DFT-PBE run on PbGePBi [R3m], lattice fixed to that of PbSnPBi finished: DOS within ~0.2 eV of E_F = 0.389 states/eV per atom, average Fermi velocity = 6.806 10⁵ m/s